Calculated properties

We ran PBE on BaSrNb2O6 [P4/mmm] (remark: doubtful: it includes the strain energy of another functional's geometry) and found that its formation energy per atom is -2.8 eV/atom.
When CuAl2-type CrSb2 (in the ferromagnetic phase) is calculated with revTPSS (remark: doubtful: it includes the strain energy of another functional's geometry), the formation energy per atom is 0.1 eV/atom.
When rhombohedral BePbS2 [No. 166] is calculated with PBE, the formation energy per atom is -0.4 eV/atom.
We ran MACE-MPA-0 (machine-learned potential) on CaPb2 [P63/mmc] (remark: doubtful) and found that its formation energy per atom is -0.3 eV/atom.